Simulation summary

an O vacancy with added 2 H near the interface of orthorhombic Hf0.5Zr0.5O2(100) on amorphous Al2O3, 0.7 Å into the amorphous Al2O3 from interface 1 by HISS (remark: one site in one model; the passivant doesn't stay bonded at the defect; the same calculation in HSE06 missed its lab check) → transition level above valence band of orthorhombic Hf0.5Zr0.5O2 (+4/+2) 3.21 eV
O vacancy with added H near the interface of orthorhombic Hf0.5Zr0.5O2(100) on amorphous SiO2, 1.8 Å deep in the o-phase Hf0.5Zr0.5O2, relative to interface 2 by DFT (r2SCAN) (remark: one site in one model; the same calculation in HSE06 missed its lab check) → transition level above valence band of orthorhombic Hf0.5Zr0.5O2 (+1/-1) 4.04 eV